DFT results

crystal & space group & system & method & Drude plasma energy ħω_p [eV] \\
\hline
B4 Mo1 Re3 & P3m1, No. 156 & wavelength: 633, thickness: 10 & r2SCAN, from the optical spectrum & 4.99 \\
K3 Mo2 O7 & I4/mmm, No. 139 & - & r2SCAN+rVV10, from the optical spectrum & 2.56 \\
Mo2 Na2 O12 Tl1 W2 & P-4m2, No. 115 & - & r2SCAN, from the optical spectrum & 4.76 \\
Cd3 In1 Ni2 O6 & C2/m, No. 12 & - & r2SCAN, from the optical spectrum & 2.55 \\
Al2 Mo2 Nb3 Re1 & C2, No. 5 & - & r2SCAN, from the optical spectrum & 2.57 \\
NbO2 & I41/amd & - & r2SCAN, from the optical spectrum & 5.03 \\
TiVSi4 & F222 & - & r2SCAN, from the optical spectrum & 3.92 \\
Cu1 Na1 Si1 & Pnma, No. 62 & - & r2SCAN, from the optical spectrum & 3.68 \\
Ca1 La1 Te4 Y2 & P4/mmm, No. 123 & - & r2SCAN+rVV10, from the optical spectrum & 4.71 \\
Ca1 Cd1 Cu20 Mg3 Zn15 & R3m, No. 160 & wavelength: 633, thickness: 10 & r2SCAN, from the optical spectrum & 6.02 \\
Ca5 Li2 O10 Sc4 & R-3m, No. 166 & - & r2SCAN, from the optical spectrum & 2.40 \\
ZnB4N4 & P-3m1 & - & r2SCAN, from the optical spectrum & 3.06 \\